r2SCAN+D3(BJ)+SOC predicts that ReW3S7Te (space group P3m1) (remark: doubtful) has a density of states within about 0.4 eV of the Fermi level of 0.246 states/eV per atom and a largest spin moment on one atom of 0.511 μB.
PET-OMAD-S (machine-learned potential) gives tetragonal MgGeAs2 (space group I-42d, no. 122) (P = 0.5 GPa) a shear modulus (Hill average) of 24.52 GPa, a Young's modulus (Hill average) of 64.34 GPa, an elastic constant C11 of 84.15 GPa, an elastic constant C12 of 47.82 GPa, an elastic constant C13 of 45.62 GPa and an elastic constant C33 of 70.14 GPa.
DFT (LDA) gives Ti8Fe6IrPt (space group I4/mmm) (remark: doubtful: it includes the strain energy of another functional's geometry) a formation energy of -0.61 eV/atom.
DFT-HSE06 predicts that rhombohedral KAlSnPbO6 (space group R3, no. 146) has a density of 6.448 g/cm³, a mean distance to the nearest neighbour of 2.020 Å, a lattice constant a of 5.413 Å, a lattice constant c of 14.86 Å and a mean distance from the K site to its 6 nearest neighbours of 2.631 Å.